Simulation summary

DFT-r2SCAN gives an O atom (of a hydroxyl; neighbours In at 2.14 Å (which has 5 O), In at 2.16 Å (5 O), Zn at 2.26 Å (5 O); H at 0.984 Å; 0.98 Å from the defect) at interstitial H (charge +1; as a hydroxyl; nearest metals In at 2.6 Å, Zn at 2.6 Å, Ga at 2.7 Å, In at 2.8 Å and Zn at 2.8 Å) in a-InGaZnO4 (low density, 5.24 g/cc) (remark: such values missed their lab check; a learned potential made the glass) a ¹⁷O NMR quadrupolar coupling parameter C_Q of -5.02 MHz and an asymmetry parameter η of the electric field gradient tensor of 0.78.